| compound | symmetry | system | theory | result |
|---|---|---|---|---|
| Ba$_3$HfZrTiO$_9$ | P3m1 | under biaxial strain of +1% in the (0001) plane | PET-OMat-S+D3(BJ) (machine-learned potential) | lowest zone-centre optic mode frequency (negative when imaginary) 88.81 cm^-1 |
| HfPdAgAl | F$\bar{4}$3m | - | HSE06 | lowest zone-centre optic mode frequency (negative when imaginary) 97.76 cm^-1 |
| CaAlF$_6$ | Fm$\bar{3}$m | +0.75% [111] uniaxial strain | r2SCAN | lowest zone-centre optic mode frequency (negative when imaginary) 37.36 cm^-1 |
| LuCoH$_6$ | R$\bar{3}$m | under biaxial strain of +0.75% in the (0001) plane | r2SCAN | lowest zone-centre optic mode frequency (negative when imaginary) 65.12 cm^-1; mean electronic dielectric constant ε$_∞$ 7.290; polarization-averaged long-wavelength refractive index 2.700; optical anisotropy Δn (n$_e$ − n$_o$) 0.135 |